Simulation summary

AlCl3 on an a-SiO2 surface with an OH density of 4.1 nm⁻² (associative (non-dissociative) adsorption at 0.69 nm⁻²) was studied in CCSD(T)-corrected RPA+rSE//r²SCAN+rVV10 (remark: not checked against measurements; one small patch, and a learned potential made the glass; counts from the monomer, though the vapour can be largely dimers; the surface is metastable, as it has a lower form), where its adsorption energy (negative if bound) equals -1.72 eV.